Computed values

Task: estimate the GFN1-xTB (tight binding) result for WNb3S7Se (space group P3m1) (+1% biaxial strain in the (0001) plane).
Answer: DOS within ~0.4 eV of EF 0.761 states/eV per atom, strain-induced change in total energy 1.757 meV per atom and average of the two in-plane principal stresses (tension taken as positive) 1.470 GPa

Q: What does PBEsol give for SnCN2H5Cl3 (space group Amm2)?
A: The volume per atom is 16 Å3/atom.

Task: estimate the LDA result for GeBiSbTe4 (space group R3m).
Answer: formation enthalpy -0.1 eV atom⁻¹

Q: What does PET-OMat-S (machine-learned potential) give for Pd2CoMn (space group Pmmm)?
A: The arithmetic mean of the Voigt and Reuss shear moduli is 63.43 GPa, the Young's modulus (Voigt–Reuss–Hill average) is 163.6 GPa and the ω_max(Γ) of the simulation cell is 255.9 1/cm.

Task: estimate the PBE result for Si4GeC3 (space group P-43m) (under uniaxial strain of +0.5% in the [111] direction).
Answer: volume per atom 13 Å3/atom

Q: What does LDA give for CuNi (space group C2/m) (under uniaxial strain of -1.2% in the [010] direction)?
A: The lattice constant a is 8.122 Å, the b-axis lattice constant is 2.424 Å, the length of lattice vector c is 4.284 Å, the volumetric mass density is 9.760 g/cm^3, the average distance from each atom to its closest neighbor is 2.417 Å and the shortest Ni–X distance (X in the first shell) is 2.411 Å.

Task: estimate the r²SCAN result for SnMgN2 (space group I-42d).
Answer: volume per atom 14 Å3/atom

Q: What does WC give for Ni5Pt3IrFe3 (space group Pmmm)?
A: The magnetic moment is 1.1 μB per atom.